Calculated properties

non-polar orthorhombic Hf0.75Zr0.25O2 (space group Pbcn) doped with 3.12 cat.% Ca and charge-balanced by oxygen vacancies on 1.56% of oxygen sites (relaxed lattice parameters and positions (zero stress), one Hf23Zr8CaO63 SQS, no configurational averaging) was studied in r2SCAN+rVV10, where its mean Bader charge of Ca equals 1.59 e, its mean Bader charge of Hf equals 2.73 e, its mean Bader charge of Zr equals 2.69 e and its mean Bader charge of O equals -1.36 e.